Computed values

- tantalum hemicarbide (P-3m1, No. 164), Hf(Ta), chemical potentials bounded by the elemental phases or spontaneous vacancy formation, competing compounds not considered: r2SCAN (remark: not checked against measurements) solution energy (Ta-rich, Hf from bulk Hf) -0.09 eV, solution energy (C-rich, Hf from bulk Hf) -1.19 eV
- tantalum carbide (Fm-3m, No. 225), Os(C), chemical potentials bounded by the elemental phases or spontaneous vacancy formation, competing compounds not considered: optB86b-vdW on r2SCAN geometries (remark: not checked against measurements) solution energy (Ta-rich, Os from bulk Os) 6.10 eV, solution energy (C-rich, Os from bulk Os) 6.69 eV
- niobium (Im-3m, No. 229), Ir(Nb): optB86b-vdW on r2SCAN geometries (remark: not checked against measurements) solution energy (against bulk Ir) -1.80 eV
- rhodium silicide (Pnma, No. 62), one P atom captured by the Rh monovacancy, 5 Rh and 3 Si around P, one Si hop giving V_Si + Si_Rh, vacancy E_f included, relative to P in P2(g) and removed Rh in its elemental phase: PBEsol on rescaled r2SCAN geometries (remark: not checked against measurements) solution energy (without zero-point energy) 1.73 eV, solution energy (with zero-point energy from r2SCAN) 1.77 eV
- Ru_i in amorphous Ge2As3Se5, q = +1, EF = Eg/2 above the VBM, average of the lowest-energy sites of all cells: DD-PBE0 on r2SCAN geometries (remark: not checked against measurements; a learned potential made the glass; the guest binds to a flaw of the glass in some cells; the glass settled further in some cells) solution energy (against a free Ru atom) -5.69 eV
- Ti2CN (I41/amd, No. 141), Nb(Ti), alloy with an ordered atomic arrangement: RPBE on r2SCAN geometries (remark: not checked against measurements) solution energy (against bulk Nb and bulk Ti) 0.94 eV
- Ni2Al3 (P-3m1, No. 164), Cd(Al), lowest-energy inequivalent site: RPBE on r2SCAN geometries (remark: not checked against measurements) solution energy (against bulk Cd and bulk Al) 1.46 eV
- Zn_i in amorphous Ta40W35Si25, relaxation started from the biggest holes in the network, averaged over sites: RPBE on r2SCAN geometries (remark: not checked against measurements; a learned potential made the glass; the glass settled further at some sites) solution energy (against bulk Zn) 0.91 eV
- Os (P63/mmc), Li on Os's site: r2SCAN (remark: not checked against measurements) solution energy (against bulk Li) 1.28 eV
- tungsten carbide (P-6m2, No. 187), Sn(C): optB86b-vdW on r2SCAN geometries (remark: not checked against measurements) solution energy (against bulk Sn and diamond) 9.63 eV
- zirconium disilicide (Cmcm, No. 63), one P atom captured by the Zr monovacancy, P coordinated by 2 Si and 5 Zr, one Si displaced from its own site onto the Zr sublattice, vacancy formation energy included, P referenced to P2 gas and removed Zr to elemental Zr: r2SCAN+rVV10 on rescaled r2SCAN geometries (remark: not checked against measurements) solution energy (without zero-point energy) 3.10 eV, solution energy (with zero-point energy from r2SCAN) 3.13 eV
- titanium disilicide (Fddd, No. 70), Cd(Ti): r2SCAN (remark: not checked against measurements) solution energy (against bulk Cd and bulk Ti) 4.25 eV
- NbAl3 (I4/mmm), Au on Nb's site: PBEsol on r2SCAN geometries (remark: not checked against measurements) solution energy (against bulk Au and bulk Nb) 1.77 eV
- cobalt monosilicide (P213, No. 198), one Cl atom captured by the Co monovacancy, Cl neighbouring 5 Si and 2 Co, vacancy creation included, Cl from HCl precursor giving off H2, Co removed to its elemental phase: r2SCAN (remark: not checked against measurements) solution energy (without zero-point energy) 7.47 eV, solution energy (with zero-point energy) 7.47 eV
- MoP (P-6m2), Os on P's site, rich limits set by the pure elements or spontaneous vacancies, ignoring other compounds: r2SCAN (remark: not checked against measurements) solution energy (Mo-rich, Os from bulk Os) 3.63 eV, solution energy (P-rich, Os from bulk Os) 5.04 eV
- Ti2N (P42/mnm), Rh on N's site: RPBE on r2SCAN geometries (remark: not checked against measurements) solution energy (against bulk Rh and N2) 6.00 eV